## a-Ti<sub>0.6</sub>B<sub>0.4</sub>O<sub>1.8</sub>/GaN insulator-semiconductor interface
r2SCAN meta-GGA results
remark: a learned potential made the glass
dielectric film density: 2.600 g/cm^3
ion-clamped dielectric constant of the insulator: 3.534